First-principles data

Si2H6* → SiH3SiH2* + H* over RuSi(110) in the CsCl structure type, Ru/Si-terminated, carrying 3.1 PF3/nm², 0.97 nm² cell / harmonic transition-state theory on RPBE//rev-vdW-DF2 (remark: an adsorbate has partly split; it may split as it lands) / 200 °C forward rate constant, log10(k/s⁻¹): 6.3 / 300 °C forward rate constant, log10(k/s⁻¹): 7.5 / 400 °C forward rate constant, log10(k/s⁻¹): 8.3
TiN (space group No. 225), in shear on (111) along [11-2], other stresses relaxed / RPBE / true shear stress at a shear strain of 1.4%: 2.74 GPa / true shear stress at a shear strain of 3.5%: 6.76 GPa / true shear stress at a shear strain of 7%: 13.2 GPa / true shear stress at a shear strain of 10.5%: 19.6 GPa / true shear stress at a shear strain of 14%: 25.1 GPa